Task: estimate the optB88-vdW result for Al3B5P8 (P3m1).
Answer: D(E) averaged from about 0.4 eV below to about 0.4 eV above EF 0.208 states/eV per atom

Q: What does WC give for Nb4C3Si MAX phase?
A: The D(E) averaged from about 0.4 eV below to about 0.4 eV above EF is 0.434 states/eV per atom.

Q: What does PBEsol give for Sr5Si3 (#140)?
A: The D(E) averaged from about 0.4 eV below to about 0.4 eV above EF is 0.485 states/eV per atom.

Q: What does vdW-DF-cx give for NbVO4 (I41md) (-4.5% uniaxial strain along [001])?
A: The D(E) averaged from about 0.4 eV below to about 0.4 eV above EF is 0.416 states/eV per atom, the DOS spin polarization near EF is 42.57 % and the highest spin magnetic moment among all atomic sites is 1.325 μ_B.